Computed values

metathesis reaction TaI5 + Si2H6 → TaHI4 + SiH3SiH2I in the gas phase by PBE0-D3(BJ)//ωB97X-D3(BJ) (remark: not checked against measurements) => ΔH‡(298 K) relative to separated reactants on the singlet surface 46.6 kJ mol⁻¹